Computed values

PET-OMAD-S (machine-learned potential) predicts that Ga2AlSc3N6 (C2/m) has a shear modulus (VRH average) of 117.0 GPa, an aggregate Young's modulus Y (VRH) of 299.4 GPa, a max. Γ phonon freq. (computed cell) of 649.1 cm⁻¹, an enthalpy of mixing ΔH_mix from the R-3m end members ScGaN2 and ScAlN2 of 2.692 meV atom⁻¹, a Poisson's ratio νH in the Hill approximation of 0.279 and a longitudinal wave velocity of the polycrystalline aggregate of 8.503 km/s.

MACE-MPA-0 (machine-learned potential) predicts that WMo3C4 (Imm2) has a shear modulus (VRH average) of 172.7 GPa and an aggregate Young's modulus Y (VRH) of 452.1 GPa.

PET-MAD-S 1.6 (machine-learned potential) predicts that PbSnSi3CGe4 (Cm) has a shear modulus (VRH average) of 37.16 GPa, an aggregate Young's modulus Y (VRH) of 95.07 GPa and a max. Γ phonon freq. (computed cell) of 690.4 cm⁻¹.

PET-OMAD-S (machine-learned potential) predicts that ordered BaMo0.5W0.5O4 (I-4) has a shear modulus (VRH average) of 24.53 GPa, an aggregate Young's modulus Y (VRH) of 64.76 GPa, a single-crystal elastic constant C11 of 93.44 GPa, a single-crystal elastic constant C12 of 55.24 GPa, a single-crystal elastic constant C13 of 41.75 GPa and a single-crystal elastic constant C33 of 80.70 GPa.

PET-OMat-S+D3(BJ) (machine-learned potential) predicts that HfZr2S6 (C2/m) has a shear modulus (VRH average) of 28.12 GPa and an aggregate Young's modulus Y (VRH) of 68.92 GPa.

PBE gives AuPd (Pm-3m) a shear modulus (VRH average) of 30.96 GPa and an aggregate Young's modulus Y (VRH) of 86.88 GPa.

PET-MAD-S 1.6+D3(BJ) (machine-learned potential) gives ordered Ga2Se1.5S1.5 (P1) a shear modulus (VRH average) of 26.50 GPa, an aggregate Young's modulus Y (VRH) of 65.53 GPa, a max. Γ phonon freq. (computed cell) of 333.7 cm⁻¹ and an enthalpy of mixing ΔH_mix from the Cc end members Ga2Se3 and Ga2S3 of 11.16 meV atom⁻¹.

MACE-MPA-0 (machine-learned potential) predicts that ordered Mg0.8Zn0.1Cd0.1O (P2/m) has a shear modulus (VRH average) of 87.69 GPa, an aggregate Young's modulus Y (VRH) of 219.7 GPa, a max. Γ phonon freq. (computed cell) of 579.6 cm⁻¹ and an enthalpy of mixing ΔH_mix from the R-3m end members Mg4CdO5 and Mg4ZnO5 of 9.633 meV atom⁻¹.

PET-OMat-S (machine-learned potential) gives In6As4SbP (Cm) a shear modulus (VRH average) of 24.91 GPa, an aggregate Young's modulus Y (VRH) of 63.43 GPa, a max. Γ phonon freq. (computed cell) of 279.8 cm⁻¹ and an enthalpy of mixing ΔH_mix from the Imm2 end members In3As2Sb and In3As2P of 6.282 meV atom⁻¹.

PET-OMAD-S (machine-learned potential) predicts that ordered MgSn0.5Si0.5N2 (I-4) has a shear modulus (VRH average) of 70.59 GPa, an aggregate Young's modulus Y (VRH) of 182.6 GPa, a single-crystal elastic constant C11 of 220.7 GPa, a single-crystal elastic constant C12 of 101.9 GPa, a single-crystal elastic constant C13 of 127.2 GPa and a single-crystal elastic constant C33 of 175.1 GPa.

PBE+D3(BJ) predicts that ordered Mg0.25Cd0.75O (Pm-3m) (remark: doubtful) has a shear modulus (VRH average) of 64.08 GPa, an aggregate Young's modulus Y (VRH) of 166.9 GPa, a Poisson's ratio νH in the Hill approximation of 0.302, a longitudinal wave velocity of the polycrystalline aggregate of 5.680 km/s, a polycrystalline transverse sound velocity of 3.026 km/s and a Debye temperature from elastic constants of 432.3 K.

SevenNet-l3i5+D3(BJ) (machine-learned potential) gives ZnI2O6 (P3) a shear modulus (VRH average) of 20.28 GPa, an aggregate Young's modulus Y (VRH) of 51.93 GPa, a single-crystal elastic constant C11 of 87.42 GPa, a single-crystal elastic constant C12 of 45.65 GPa, a single-crystal elastic constant C13 of 23.64 GPa and a single-crystal elastic constant C33 of 38.32 GPa.

MACE-MPA-0 (machine-learned potential) gives ordered Al0.5In0.5GaO3 (R3) a shear modulus (VRH average) of 82.62 GPa, an aggregate Young's modulus Y (VRH) of 215.9 GPa, a max. Γ phonon freq. (computed cell) of 644.2 cm⁻¹, an enthalpy of mixing ΔH_mix from the R3c end members InGaO3 and AlGaO3 of 19.31 meV atom⁻¹, a Poisson's ratio νH in the Hill approximation of 0.307 and a longitudinal wave velocity of the polycrystalline aggregate of 7.013 km/s.

PET-MAD-S 1.6 (machine-learned potential) predicts that IrTi3Si4 (Pm) has a shear modulus (VRH average) of 76.77 GPa, an aggregate Young's modulus Y (VRH) of 195.9 GPa and a Poisson's ratio νH in the Hill approximation of 0.276.

PET-MAD-S 1.6 (machine-learned potential) predicts that AgCuSn (I4/mmm) has a shear modulus (VRH average) of 14.38 GPa, an aggregate Young's modulus Y (VRH) of 40.66 GPa, a single-crystal elastic constant C11 of 104.6 GPa, a single-crystal elastic constant C12 of 49.35 GPa, a single-crystal elastic constant C13 of 69.00 GPa and a single-crystal elastic constant C33 of 140.5 GPa.

SevenNet-0 (machine-learned potential) gives SnZrSiGeO8 (Pmmm) a shear modulus (VRH average) of 96.32 GPa, an aggregate Young's modulus Y (VRH) of 250.1 GPa, a max. Γ phonon freq. (computed cell) of 849.2 cm⁻¹, a Poisson's ratio νH in the Hill approximation of 0.298, a longitudinal wave velocity of the polycrystalline aggregate of 7.796 km/s and a polycrystalline transverse sound velocity of 4.179 km/s.

PET-OMat-S (machine-learned potential) gives In6Ga6P9Sb2As (Pm) a shear modulus (VRH average) of 33.23 GPa, an aggregate Young's modulus Y (VRH) of 83.79 GPa, a max. Γ phonon freq. (computed cell) of 336.9 cm⁻¹ and an enthalpy of mixing ΔH_mix from the Pmm2 end members In2Ga2P3As and In2Ga2P3Sb of 2.690 meV atom⁻¹.

MACE-MPA-0+D3(BJ) (machine-learned potential) gives Cd4HgTe5 (Imm2) a shear modulus (VRH average) of 11.11 GPa and an aggregate Young's modulus Y (VRH) of 30.40 GPa.

PET-MAD-S 1.6 (machine-learned potential) predicts that AuPtBa2As2 (P-6m2) has a shear modulus (VRH average) of 29.79 GPa, an aggregate Young's modulus Y (VRH) of 76.40 GPa, a single-crystal elastic constant C11 of 114.9 GPa, a single-crystal elastic constant C12 of 52.43 GPa, a single-crystal elastic constant C13 of 32.97 GPa and a single-crystal elastic constant C33 of 77.30 GPa.

PBEsol+D3(BJ) predicts that ordered Mg0.25Zn0.75O (P-43m) has a shear modulus (VRH average) of 23.45 GPa, an aggregate Young's modulus Y (VRH) of 66.44 GPa and an enthalpy of mixing ΔH_mix from the F-43m end members ZnO and MgO of -19.24 meV atom⁻¹.

PBE predicts that chalcopyrite AISe (I-42d) has a shear modulus (VRH average) of 14.02 GPa, an aggregate Young's modulus Y (VRH) of 38.08 GPa, a single-crystal elastic constant C11 of 55.97 GPa, a single-crystal elastic constant C12 of 39.12 GPa, a single-crystal elastic constant C13 of 39.26 GPa and a single-crystal elastic constant C33 of 54.99 GPa.

EAM (force field) gives NiPtFe2 (Pmmm) a shear modulus (VRH average) of 42.66 GPa and an aggregate Young's modulus Y (VRH) of 117.9 GPa.

PET-OMat-S+D3(BJ) (machine-learned potential) predicts that ordered GaTe0.25Se0.375S0.375 (P3m1) has a shear modulus (VRH average) of 17.76 GPa, an aggregate Young's modulus Y (VRH) of 44.58 GPa, a single-crystal elastic constant C11 of 85.76 GPa, a single-crystal elastic constant C12 of 23.43 GPa, a single-crystal elastic constant C13 of 11.47 GPa and a single-crystal elastic constant C33 of 36.22 GPa.

PET-OMat-S (machine-learned potential) gives MgCd2ZnTeS3 (P1) a shear modulus (VRH average) of 19.24 GPa, an aggregate Young's modulus Y (VRH) of 51.20 GPa, a max. Γ phonon freq. (computed cell) of 323.2 cm⁻¹, an enthalpy of mixing ΔH_mix from the I-4 end members MgCd2ZnTe4 and MgCd2ZnS4 of 26.23 meV atom⁻¹, a Poisson's ratio νH in the Hill approximation of 0.330 and a longitudinal wave velocity of the polycrystalline aggregate of 4.208 km/s.